Calculated properties

According to optB86b-vdW, Ru3Co2Ni in P-3m1 (remark: doubtful: it includes the strain energy of another functional's geometry) has a formation energy of 0.27 eV/atom.
At the PW91 level, TaNb2WGe4 in R3m shows a DOS near EF (about ±0.2 eV) of 0.569 states/eV per atom.